Compound	Functional	Remark	Result
a-Zn0.7Zr0.3O1.3	r2SCAN with HSE06's shift	a learned potential made the glass	refractive index at 633 nm 2.063
amorphous Hf57Al43 oxide	r2SCAN+rVV10	a learned potential made the glass	density (d) 7.380 g cm⁻³; Young modulus 155 GPa; average coordination number of the cations 5.75; bond length averaged over all bonds 2.003 angstrom; formation energy per atom (E_form) -3.53 eV/atom
amorphous Hf43Al26Zr26Y5 oxide	r2SCAN with HSE06's shift	a learned potential made the glass	theoretical band gap energy by the Tauc method 5.35 eV; refractive index at 633 nm 2.021
a-HfZrOxNy (Hf:Zr = 73:27, O:N = 61:39)	r2SCAN with HSE06's shift	a learned potential made the glass	theoretical band gap energy by the Tauc method 3.21 eV; refractive index at 633 nm 2.440